First-principles data

Q: What does r²SCAN give for a neutral vacant Sn site (VSn) (next to 4 S and 2 Se) in Sn$_4$S$_3$Se$_4$Te in Pm, #6 (24-site supercell, all Δμ = 0 relative to the elemental phases) (remark: doubtful: it includes the strain energy of another functional's geometry)?
A: The energy of formation is 4.3 eV.

Task: estimate the PET-MAD-S 1.6 (machine-learned potential) result for a neutral vacant Nb site (VNb) in MoNbO$_4$ in I$\bar{4}$m2, #119 (30-site supercell, all Δμ = 0 relative to the elemental phases).
Answer: energy of formation 3.7 eV

Q: What does LDA give for a neutral interstitial H atom (H$_{\mathrm{i}}$) in Ag$_8$Ni in I4/mmm, #139 (27-site supercell, all Δμ = 0 relative to the elemental phases) (remark: doubtful: it includes the strain energy of another functional's geometry)?
A: The energy of formation is -0.3 eV.

Task: estimate the r2SCAN+SOC result for a neutral vacant Ta site (VTa) (site 2 of 2) in PbTa$_3$S$_6$ in P6$_3$/mcm, #193 (40-site supercell, all Δμ = 0 relative to the elemental phases) (remark: doubtful: it includes the strain energy of another functional's geometry).
Answer: energy of formation 4.7 eV

Q: What does rev-vdW-DF2 give for a neutral Al-on-Sb antisite (site 6 of 7) in Ga5Al2Sb7 in R3m (42-atom cell, from the pure elements) (remark: doubtful: it includes the strain energy of another functional's geometry)?
A: The energy of formation is 1.3 eV.

Task: estimate the PBEsol result for a neutral interstitial N atom (N$_{\mathrm{i}}$) in CuTi$_4$Se$_8$ in I$\bar{4}$m2, #119 (26-site supercell, all Δμ = 0 relative to the elemental phases).
Answer: energy of formation 0.6 eV

Q: What does MACE-MPA-0 (machine-learned potential) give for a neutral Sb-on-In antisite (site 5 of 5) in In5Ga2As3Sb4 in Cm (42-atom cell, from the pure elements)?
A: The energy of formation is 0.9 eV.

Q: What does LDA give for a neutral vacant Na site (VNa) (site 2 of 2) in BiInNa$_2$I$_6$ in R3, #146 (40-site supercell, all Δμ = 0 relative to the elemental phases) (remark: doubtful: it includes the strain energy of another functional's geometry)?
A: The energy of formation is 2.7 eV.